A surface Ni atom (bonded to H and 9 Ni, and to N of the adsorbate; 0.2 Å above the adsorbate-free surface's top heavy atom) beside the adsorbed product of the step N2H4 → NHNH2* + H* (N2H4 dissociates at a bond to H) on clean Ni(111) surface (coverage 1.20 per nm²) was studied in r2SCAN ΔSCF on r2SCAN+rVV10 geometries (remark: the product may have lower forms; about the mean of a spin-split line), where its nickel 2p3/2 core-electron binding energy shift (ΔCEBE) from the same level in the substrate equals 0.17 eV, its ΔBE_initial(Ni 2p3/2) vs. substrate peak equals -0.11 eV and its Ni 2p3/2 XPS shift due to final-state effects, measured from the substrate's own peak equals 0.28 eV.